Compound & Space group & System & Method & Remark & Result \\
\hline
PdAsO$_4$ & I4$_1$md & - & PBEsol+DMFT & - & maximum long-time d-shell magnetic moment in the paramagnetic phase 0.453 Bohr magnetons; largest instantaneous d-shell magnetic moment 1.209 Bohr magnetons; mass enhancement m*/m 1.729 \\
ZrSi2 & C2/c & Li substituting for Si (next to 4 Si and 4 Zr), 1 in 20 & DFT-HSE06 & - & density of states within about 0.4 eV of the Fermi energy 0.191 states/eV per atom \\
Cd$_5$ZnS$_4$Te$_2$ & Pmm2 & - & DFT-r2SCAN & - & electron effective mass m* 0.13 m_e \\
(100)-oriented Ca$_2$Cu$_2$Ga surface & C2/c & 13.7 Å thick film & HSE12s & - & density of states within about 0.2 eV of the Fermi energy 0.410 states/eV per atom \\
SrLaAg2Ge2 & P-3m1 & (11-20) surface, 4.5 Å film & DFT-r2SCAN & doubtful & density of states within about 0.2 eV of the Fermi energy 0.767 states/eV per atom \\
Li$_3$VOF$_5$ & P1 & point defect Cr$_{V}$, sublattice concentration 1/4 & DFT-HSE06 & - & calculated electronic gap between occupied and empty levels 2.866 eV; net spin magnetisation per cell 5 Bohr magnetons; maximum site-projected spin moment 1.819 Bohr magnetons \\
Hf$_2$PtSe$_4$Te$_2$ & - & point defect I$_{Te}$ (next to 2 Hf and 1 Pt) in a sheet, sublattice concentration 1/10 & DFT-r2SCAN & - & unit-cell parameter a 3.783 Å; length of lattice vector b 19.46 Å; thickness between the outermost atoms 4.182 Å; mean dopant–neighbour distance over the 3 closest atoms 3.190 Å; per-atom area change ΔA/A$_0$ -0.783 % \\
Ag5Te2Se & C2/c & (010) surface, 13.4 Å film & DFT-HSE06 & - & density of states within about 0.2 eV of the Fermi energy 0.368 states/eV per atom \\
PdCu$_3$Au & Cm & - & PET-OMAD-S (machine-learned potential) & - & E$_f$ -0.1 eV per atom \\
(110)-oriented MgCu$_2$In surface & Fm$\bar{3}$m & 6.6 Å thick film & DFT-r2SCAN & - & mean NN distance 2.692 Å; vertical distance between the film's topmost and bottommost nuclei 4.767 Å; minimum distance between any two atoms 2.647 Å \\
(101)-oriented IrPtSn$_4$ surface & P4/mmm & 14.8 Å thick film & BLYP & - & vacuum work function 3.8 eV \\
In3Ga2Al3As8 & Cm & neutral In vacancy (site 2 of 3), 48-atom cell, from the pure elements & DFT-r2SCAN & doubtful & E$_{form}$ 3.6 eV \\
Cu2Zn3 & Fdd2 & (100) surface, 4.3 Å film & HSEsol & doubtful: it includes the strain energy of another functional's geometry & surface energy 1.1 J m-2 \\
Ca$_2$CuF$_8$ & C2/m & - & DFT-r2SCAN & - & minimum distance between any two atoms 1.751 Å \\
FeNi$_4$ & I4/m & - & DFT-PBEsol & - & density of states within about 0.4 eV of the Fermi energy 1.157 states/eV per atom; degree of spin polarisation around E$_F$ -56.33 %; Hill shear modulus 103.2 GPa; VRH-averaged elastic modulus E 268.5 GPa; maximum site-projected spin moment 2.720 Bohr magnetons; polycrystalline Poisson's ratio ν (Hill average) 0.300 \\
CaSn2Bi2 & Cmcm & neutral Bi interstitial, 30-atom cell, from the pure elements & DFT-HSE06 & doubtful: it includes the strain energy of another functional's geometry & E$_{form}$ 1.0 eV \\
KCN4HO5 & Cc & neutral N vacancy (site 3 of 4), 24-atom cell & DD-RSH-CAM & doubtful & calculated largest spacing between adjacent energy levels near the Fermi level 6.156 eV \\
MoPt8 & I4/mmm & (110) surface, 11.8 Å film & SCAN+rVV10 & doubtful: it includes the strain energy of another functional's geometry & surface energy 2.1 J m-2 \\
(11$\bar{2}$0)-oriented TiTaW surface & P3m1 & 11.3 Å thick film & DFT (LDA) & - & vacuum work function 4.9 eV \\
Sc2C & P-3m1 & (11-20) surface, 9.9 Å film & DFT-PBEsol & - & vacuum work function 3.1 eV \\
(11$\bar{2}$0)-oriented SrCu$_2$Se$_2$ surface & P$\bar{3}$m1 & 4.1 Å thick film & N12 & doubtful: it includes the strain energy of another functional's geometry & surface energy 0.3 J m-2 \\
Ga$_8$Te$_5$Se$_3$ & Pm & - & rev-vdW-DF2 & doubtful: the gap is so narrow that the bands may be inverted & electron effective mass m* 0.14 m_e \\
Sr$_2$AuAl & R3m & - & DFT-PBEsol & - & density of states within about 0.2 eV of the Fermi energy 0.858 states/eV per atom; Hill shear modulus 10.02 GPa; VRH-averaged elastic modulus E 26.20 GPa; C$_{11}$ 58.57 GPa; C$_{12}$ 23.50 GPa; C$_{13}$ 12.95 GPa \\
UO$_2$F$_2$ & R$\bar{3}$m & 2D sheet, 1 layer thick & TASK & - & electron affinity (EA) 6.3 eV \\